DFT results

Formula	Space group	Method	Result
orthorhombic CsSc2F7	No. 65	r2SCAN shifted to the HSE06 gap	long-wavelength refractive index 1.53; high-frequency relative permittivity 2.34; real refractive index (589 nm) 1.54; birefringence Δn at long wavelengths 0.028; birefringence Δn at 589 nm 0.029; Abbe number Vd 80
monoclinic C6H6N2O4S	No. 4	r2SCAN+rVV10 shifted to the HSE06 gap	long-wavelength refractive index 1.77; high-frequency relative permittivity 3.15; real refractive index (589 nm) 1.82; birefringence Δn at long wavelengths 0.388; birefringence Δn at 589 nm 0.437; Abbe number Vd 21
hexagonal Ba7BrClF12	No. 174	r2SCAN shifted to the HSE06 gap	long-wavelength refractive index 1.62; high-frequency relative permittivity 2.64; real refractive index (589 nm) 1.64; birefringence Δn at long wavelengths 0.004; birefringence Δn at 589 nm 0.004; Abbe number Vd 66
trigonal PbNpIrO6	No. 163	r2SCAN shifted to the HSE06 gap	long-wavelength refractive index 2.68; high-frequency relative permittivity 7.16; real refractive index (589 nm) 3.05; birefringence Δn at long wavelengths 0.348; birefringence Δn at 589 nm 0.983; E_onset (direct absorption, α = 1/μm) 1.51 eV